DFT results

Sr3GeO4 (space group P21/m) by DFT (r2SCAN) => E_f -2.62 eV atom⁻¹
BaOsO3 (space group Pm-3m) by DFT (PBEsol) => E_f -1.77 eV atom⁻¹
LaPrAl2O6 (space group R32) by DFT (r2SCAN) => E_f -3.58 eV atom⁻¹
AuSn2SiAs3 (space group Pc) by r2SCAN+rVV10 => E_f -0.05 eV atom⁻¹
Cu2PtSi (space group Pnma) by DFT (r2SCAN) => E_f -0.25 eV atom⁻¹
Ca3ScAlSb4 (space group Cmc21) by DFT (r2SCAN) => E_f -0.99 eV atom⁻¹
Ga2SiO5 (space group Pnma) by DFT (r2SCAN) => E_f -2.42 eV atom⁻¹
TiW2Ni (space group P4/nmm) by DFT (r2SCAN) => E_f -0.18 eV atom⁻¹
Cu15O12(AsO4)2 (space group P-1) by DFT (r2SCAN) => E_f -0.79 eV atom⁻¹
V2MoO6 (space group P42/mnm) by r2SCANh => E_f -2.50 eV atom⁻¹
MgSn2Sb2 (space group C2), spin polarisation off by r2SCAN+rVV10 => E_f -0.15 eV atom⁻¹
Y3ScSi3 (space group P21/c) by DFT (r2SCAN) => E_f -0.84 eV atom⁻¹